Simulation summary

Formula & Symmetry & Case & Theory & Remark & Result \\
\hline
β-Si3N4 & P63/m & Ge on N's site, on the N site with 3 Si neighbours at a mean 1.73 Å, net spin 0 μB at charge +1 and 1 μB at charge 0 & HSE06 hybrid DFT & one charge is never the lowest (negative U); other motions may carry the capture; such barriers missed their lab check, and real ones can be far lower & Marcus barrier for valence-band hole capture by the 0 charge state 1.06 eV \\
monoclinic HfO2 & P2_1/c, monoclinic & Cd-on-Hf substitution (CdHf), overall spin moment 1 μB when the defect charge is +1, 0 μB when it is 0 & HISS & the same atoms are lower as another defect; the carrier changes its orbital on the way; the host also self-traps holes; such barriers missed their lab check, and real ones can be far lower & Marcus barrier for valence-band hole capture by the 0 charge state 0.01 eV \\
zinc-blende Si0.5Ge0.5 & F-43m, cubic & interstitial B (B_i), atomically ordered alloy, net magnetization 1 μB/cell (q = 0), 0 μB/cell (q = -1), metastable structure at q = -1 & r2SCAN meta-GGA & one charge is never the lowest (negative U); a lower electronic state was found; other motions may carry the capture; such barriers missed their lab check, and real ones can be far lower & Marcus barrier for valence-band hole capture by the -1 charge state 0.25 eV \\
Si & - & substitutional Pt dopant adjacent to interstitial Na (Pt_Si–Na_i), overall spin moment 0 μB when the defect charge is +1, 1 μB when it is 0 & r2SCAN meta-GGA & the spin is unsure; the carrier changes its orbital on the way; such barriers missed their lab check, and real ones can be far lower & Marcus electron-capture barrier, q = +1 0.19 eV \\
zircon-type HfSiO4 & - & Hf vacancy (VHf), overall spin moment 1 μB when the defect charge is +1, 0 μB when it is 0 & DD-r2SCAN & the carrier changes its orbital on the way; such barriers missed their lab check, and real ones can be far lower & Marcus barrier for valence-band hole capture by the 0 charge state 0.01 eV \\
α-Al2O3 & R-3c, rhombohedral & interstitial Au (Au_i), N↑ − N↓ equivalent to 0 μB at q = +1 and 1 μB at q = 0, higher-lying local minimum at q = +1 & HISS & one charge is never the lowest (negative U); such barriers missed their lab check, and real ones can be far lower & Marcus electron-capture barrier, q = +1 0.34 eV \\
4H-SiC & - & interstitial O (O_i), N↑ − N↓ equivalent to 1 μB at q = +1 and 0 μB at q = 0, higher-lying local minimum at q = 0 & DD-r2SCAN & other motions may carry the capture; from an extrapolated curve; such barriers missed their lab check, and real ones can be far lower & Marcus electron-capture barrier, q = +1 0.35 eV \\
GaN & - & Sn-on-Ga substitution adjacent to the Ga vacancy (SnGa–VGa), overall spin moment 3 μB when the defect charge is +1, 2 μB when it is 0 & HSE06 hybrid DFT & the spin is unsure; such barriers missed their lab check, and real ones can be far lower & Marcus electron-capture barrier, q = +1 1.31 eV; Marcus barrier for valence-band hole capture by the 0 charge state 0.04 eV \\